DFT results

A (110) film of Nb4VC5 (about 9 Å thick ({321} on the underlying cubic axes), with Ta for the outermost Nb) was studied in GGA-PBEsol, where its N(E) within ~0.2 eV of EF equals 0.496 states/eV per atom. Within r²SCAN, NbVInC in P-3m1, trigonal is found to have a N(E) within ~0.4 eV of EF of 0.557 states/eV per atom. the Ta2WN3 (11-20) surface in P-6m2, hexagonal (slab thickness = 8.7 Å) was studied in r2SCAN+SOC, where its work function equals 4.68 eV. Within HSE, Nb substituting for Ta in CuTa2O6 in Imm2 (1 in 8) is found to have a cell parameter a of 5.612 Å, a cell parameter along the b axis of 7.501 Å, a length of lattice vector c of 5.186 Å, an average distance from the dopant site to its 6 nearest neighbors of 1.998 Å and a volumetric strain based on volume per atom of 0.387 %. Pb3CdTe4 in R-3m, rhombohedral was studied in MACE-MPA-0 (machine-learned potential), where its ΔHf equals -0.40 eV/atom. Within GGA-PBEsol, Cd4ZrSc3Bi4 in I-42m is found to have a N(E) within ~0.4 eV of EF of 0.620 states/eV per atom and an energy of mixing ΔE_mix (reference states: CdScBi and CdZrBi, both in space group P4/nmm) of 13.91 meV per atom. Within PET-OMAD-S (machine-learned potential), the (0001) surface of Ir2Pt in P-3m1 (20.0 Å film) is found to have a surface energy σ of 2.88 J m⁻². Within GAM, a C-for-N substitution (next to 3 Hf and 3 Mo) in HfZr2MoN4 in P3m1, trigonal (1/16 substitution) is found to have a N(E) within ~0.4 eV of EF of 0.513 states/eV per atom. CsRb2Au3SbAs in R3m, rhombohedral was studied in GGA-PBEsol, where its atomic volume equals 31.5 Å³/atom. Within HISS, an Al-for-Ga substitution in GaS2 in P-1, triclinic (1/12 substitution) is found to have a computed largest spacing between adjacent energy levels near the Fermi level of 2.690 eV and a computed energy separation between the highest filled and lowest empty states of 2.690 eV. Within GGA-PBEsol, a (100)-oriented film of FeCo4Ge (thickness: approx. 15 Å, indexing: ordered cell, substitution: Ni for outermost Co) is found to have a work function of 4.58 eV. A neutral H interstitial defect in Cd3Zn5Se8 in Pmm2, orthorhombic (periodic cell with 32 atoms) was studied in RS-DDH, where its computed energy separation between the highest filled and lowest empty states equals 0.000 eV. Within r2SCAN+rVV10, the In4PAsSb2 (11-20) surface in P3m1, trigonal (slab thickness = 8.8 Å) (remark: doubtful: it includes the strain energy of another functional's geometry) is found to have a surface energy σ of 0.50 J m⁻². A neutral Ti vacancy defect (site 2 of 2) in WTi3O8 in C2/m, monoclinic (periodic cell with 36 atoms) was studied in r²SCAN, where its N(E) within ~0.4 eV of EF equals 0.298 states/eV per atom, its DOS spin polarization near EF equals 30.69 %, its total spin magnetic moment of the cell equals 1.911 μB and its maximum local spin moment equals 0.249 μB. Within MACE-MPA-0+D3(BJ) (machine-learned potential), HgZn5Se2Te4 in P3 is found to have a bulk modulus B of 51 GPa. the FePd5 (010) surface in Cmmm, orthorhombic (slab thickness = 17.2 Å) was studied in GGA-PBEsol, where its mean nearest-neighbour distance equals 2.659 Å, its slab thickness between the outermost nuclei equals 15.11 Å and its smallest interatomic separation equals 2.625 Å. Mg3Y3PdCu2 in P-62m, hexagonal was studied in SevenNet-0 (machine-learned potential) (remark: without LO-TO splitting), where its highest Γ-point phonon frequency equals 231 1/cm. An Al-for-Zn substitution in Rb2ZnGeSe4 in I-42m, tetragonal (1/4 substitution) was studied in optB88-vdW, where its computed largest spacing between adjacent energy levels near the Fermi level equals 1.456 eV and its computed energy separation between the highest filled and lowest empty states equals 0.000 eV. Within PET-MAD-S 1.6 (machine-learned potential), the Ca3IrSn3 (110) surface in C2/m, monoclinic (slab thickness = 8.4 Å) is found to have a surface energy σ of 0.91 J m⁻². KCuTe in P-6m2, hexagonal was studied in HLE16, where its computed Eg^dir equals 1.907 eV. the K2NaCdF6 (100) surface in I4/m, tetragonal (slab thickness = 6.0 Å) was studied in HISS, where its work function equals 9.33 eV. A neutral Au vacancy (14-fold site) in Sc5RhAu4 in P4/mmm (40-atom cell) was studied in r²SCAN, where its N(E) within ~0.4 eV of EF equals 0.680 states/eV per atom. the Ag2MnCr2S6 (110) surface in C2/m, monoclinic (slab thickness = 10.1 Å) was studied in HSE, where its net magnetization equals 0.82 Bohr magnetons per atom. The (001) surface of Sc2GaSn3 in I41/amd (7.5 Å film) was studied in GGA-PBEsol, where its work function equals 4.32 eV.